Formula & Case & Theory & Remark & Result \\
\hline
amorphous In-Ga mixed oxide with a molar In-to-Ga ratio of 2:1 & O atom (neighbours Ga at 2.04 Å (which has 5 O), In at 2.07 Å (5 O), In at 2.24 Å (4 O), In at 2.27 Å (5 O); 2.57 Å from the defect) at an O vacancy holding one H (charge -1; as H on metal; the missing O was bonded to 4 In; nearest metals In at 2.1 Å, In at 2.2 Å, In at 2.3 Å, In at 2.4 Å and Ga at 2.7 Å) & HSE06 on r2SCAN geometries & such values missed their lab check; a learned potential made the glass; it may ionize in a larger cell; metals trap two of the electrons, and in HSE06 such forms are almost never as stable as charge +1 & ¹⁷O quadrupole coupling constant (C_Q) -2.58 MHz; EFG asymmetry parameter η 0.16 \\
amorphous Ga-Zn mixed oxide with a molar Ga-to-Zn ratio of 2:1 & O atom (bonded to 2 Ga and 1 Zn; 3.11 Å from the defect) at an O vacancy holding one H (charge +1; as H on metal; the missing O was bonded to 2 Ga and 1 Zn; nearest metals Ga at 2.1 Å, Zn at 2.4 Å, Ga at 2.5 Å, Ga at 2.6 Å and Zn at 3.2 Å) & LAK on r2SCAN geometries & such values missed their lab check; a learned potential made the glass & ¹⁷O quadrupole coupling constant (C_Q) 4.95 MHz \\
amorphous In-Zn mixed oxide with a molar In-to-Zn ratio of 5:1 & O atom (bonded to 3 In and 1 Zn at 2.06 to 2.30 Å), quenched sample no. 7, free of defects & LAK on r2SCAN geometries & such values missed their lab check; a learned potential made the glass & ¹⁷O quadrupole coupling constant (C_Q) -1.47 MHz \\
amorphous Ga-Zn mixed oxide with a molar Ga-to-Zn ratio of 5:1 & O atom (bonded to 3 Ga at 1.85 to 1.89 Å) (the 4th highest in coupling of 4 such), quenched sample no. 8, free of defects & r2SCAN with semicore states & such values missed their lab check; a learned potential made the glass & ¹⁷O quadrupole coupling constant (C_Q) 4.19 MHz \\
amorphous oxide with a metal composition of In:Ga:Zn = 2:3:1 & O atom (bonded to 1 In, 1 Ga and 1 Zn; 3.02 Å from the defect) at interstitial H (charge +1; as a hydroxyl; nearest metals Zn at 2.3 Å, Zn at 2.4 Å, Ga at 2.4 Å, Ga at 2.5 Å and In at 3.0 Å) & r2SCAN & such values missed their lab check; a learned potential made the glass & ¹⁷O quadrupole coupling constant (C_Q) 4.44 MHz; EFG asymmetry parameter η 0.37 \\
underdense amorphous InGaZnO4 of density 5.24 g/cm³ & O atom (bonded to 1 In and 2 Ga; 3.37 Å from the defect) at interstitial H (charge +1; as a hydroxyl; nearest metals Ga at 2.4 Å, Ga at 2.6 Å, In at 2.8 Å, In at 3.1 Å and Zn at 3.3 Å) & HSE06 on r2SCAN geometries & such values missed their lab check; a learned potential made the glass; includes a lasting rearrangement of the glass & ¹⁷O quadrupole coupling constant (C_Q) 5.92 MHz \\
amorphous In-Ga-Zn oxide (In:Ga:Zn = 3:2:1) & O atom (bonded to 3 In and 1 Ga; 2.86 Å from the defect) at an O vacancy holding one H (charge -1; as H on metal; the missing O was bonded to 2 In and 1 Ga; nearest metals Ga at 1.7 Å, In at 1.8 Å, In at 2.2 Å, Ga at 3.1 Å and Ga at 3.4 Å) & HSE06 on r2SCAN geometries & such values missed their lab check; a learned potential made the glass; it may ionize in a larger cell; metals trap two of the electrons, and in HSE06 such forms are almost never as stable as charge +1 & ¹⁷O quadrupole coupling constant (C_Q) -1.06 MHz \\
amorphous In-Zn mixed oxide with a molar In-to-Zn ratio of 1:2 & O atom (bonded to 4 Zn; 3.46 Å from the defect) at an O vacancy with one H 2.4 Å away (charge -1; as H on metal; the missing O was bonded to 2 In and 2 Zn; the metals nearest to the vacant site are In at 1.8 Å, Zn at 2.2 Å, In at 2.4 Å, Zn at 2.4 Å and Zn at 3.5 Å) & HSE06 on r2SCAN geometries & such values missed their lab check; a learned potential made the glass; it may ionize in a larger cell; metals trap two of the electrons, and in HSE06 such forms are almost never as stable as charge +1 & ¹⁷O quadrupole coupling constant (C_Q) 2.01 MHz \\
amorphous Ga-Zn oxide (Ga:Zn = 1:1) & O atom (neighbours Ga at 1.84 Å (which has 4 O), Ga at 1.85 Å (4 O), Zn at 1.93 Å (4 O); 3.76 Å from the defect) at an O vacancy (charge +2; the missing O was bonded to 2 Ga and 1 Zn; nearest metals Ga at 1.9 Å, Zn at 2.0 Å, Ga at 2.7 Å, Ga at 3.3 Å and Zn at 3.4 Å) & r2SCAN & such values missed their lab check; a learned potential made the glass & ¹⁷O quadrupole coupling constant (C_Q) 4.14 MHz; EFG asymmetry parameter η 0.09 \\
amorphous In-Ga mixed oxide with a molar In-to-Ga ratio of 1:2 & O atom (bonded to 1 In and 2 Ga; 3.84 Å from the defect) at an O vacancy holding one H (charge +1; as H on metal; the missing O was bonded to 2 Ga; nearest metals Ga at 1.8 Å, Ga at 2.0 Å, Ga at 2.7 Å, In at 3.3 Å and In at 3.6 Å) & r2SCAN & such values missed their lab check; a learned potential made the glass & ¹⁷O quadrupole coupling constant (C_Q) 5.17 MHz; EFG asymmetry parameter η 0.52 \\
amorphous In-Zn mixed oxide with a molar In-to-Zn ratio of 2:1 & O atom (bonded to 3 In and 1 Zn at 2.03 to 2.48 Å), quenched sample no. 8, free of defects & r2SCAN with semicore states & such values missed their lab check; a learned potential made the glass & ¹⁷O quadrupole coupling constant (C_Q) 2.53 MHz \\
amorphous In-Ga mixed oxide with a molar In-to-Ga ratio of 3:1 & O atom (bonded to 3 In; to 4 In without the defect; 2.37 Å from the defect) (the higher in coupling of 2 such) at interstitial H (charge -1; as a hydroxyl; nearest metals In at 2.4 Å, In at 2.6 Å, In at 2.8 Å, In at 2.8 Å and In at 3.5 Å) & LAK on r2SCAN geometries & such values missed their lab check; a learned potential made the glass; it may ionize in a larger cell; metals trap two of the electrons, and in HSE06 such forms are almost never as stable as charge +1; includes a lasting rearrangement of the glass & ¹⁷O quadrupole coupling constant (C_Q) 5.19 MHz \\
amorphous In-Ga-Zn oxide (In:Ga:Zn = 1:2:1) & O atom (bonded to 2 Ga and 1 Zn at 1.80 to 1.94 Å), defect-free, quenched sample 5 & r2SCAN with semicore states & such values missed their lab check; a learned potential made the glass & ¹⁷O quadrupole coupling constant (C_Q) 4.96 MHz \\
amorphous oxide with a metal composition of In:Ga:Zn = 2:1:3 & O atom (bonded to 2 In and 1 Zn; 3.80 Å from the defect) at interstitial H (charge +1; as a hydroxyl; nearest metals In at 2.5 Å, Zn at 2.6 Å, In at 2.6 Å, Zn at 2.7 Å and Zn at 2.8 Å) & r2SCAN & such values missed their lab check; a learned potential made the glass & ¹⁷O quadrupole coupling constant (C_Q) 5.72 MHz; EFG asymmetry parameter η 0.11 \\
amorphous oxide with a metal composition of In:Ga:Zn = 1:4:1 & O atom (bonded to 1 In and 2 Ga; 3.15 Å from the defect) at an O vacancy holding one H (charge -1; as H on metal; the missing O was bonded to 2 Ga; nearest metals Ga at 1.9 Å, Ga at 2.3 Å, Zn at 2.6 Å, Ga at 2.9 Å and Zn at 3.0 Å) & r2SCAN & such values missed their lab check; a learned potential made the glass; metals trap two of the electrons, and in HSE06 such forms are almost never as stable as charge +1 & ¹⁷O quadrupole coupling constant (C_Q) 5.20 MHz; EFG asymmetry parameter η 0.71 \\
amorphous In-Ga oxide (In:Ga = 1:5) & O atom (bonded to 3 Ga; 2.95 Å from the defect) at an O vacancy (charge +2; the missing O was bonded to 1 In and 2 Ga; nearest metals Ga at 2.4 Å, Ga at 2.6 Å, In at 2.6 Å, In at 3.0 Å and Ga at 3.1 Å) & r2SCAN & such values missed their lab check; a learned potential made the glass; includes a lasting rearrangement of the glass & ¹⁷O quadrupole coupling constant (C_Q) 6.09 MHz; EFG asymmetry parameter η 0.33 \\
amorphous Ga2O3 & O atom (bonded to 3 Ga; 2.68 Å from the defect) at an O vacancy holding two H (charge +2; as one H on metal and a hydroxyl; the missing O was bonded to 3 Ga; nearest metals Ga at 1.8 Å, Ga at 1.9 Å, Ga at 2.3 Å, Ga at 3.0 Å and Ga at 3.7 Å) & r2SCAN & such values missed their lab check; a learned potential made the glass & ¹⁷O quadrupole coupling constant (C_Q) 5.95 MHz; EFG asymmetry parameter η 0.26 \\
amorphous In-Zn oxide (In:Zn = 1:5) & O atom (bonded to 4 Zn; 3.47 Å from the defect) at interstitial H (charge -1; as H on metal; nearest metals Zn at 1.6 Å, Zn at 1.7 Å, Zn at 2.9 Å, Zn at 3.2 Å and Zn at 3.2 Å) & r2SCAN & such values missed their lab check; a learned potential made the glass; usually not the lowest form at this charge; includes a lasting rearrangement of the glass & ¹⁷O quadrupole coupling constant (C_Q) -1.49 MHz; EFG asymmetry parameter η 0.86 \\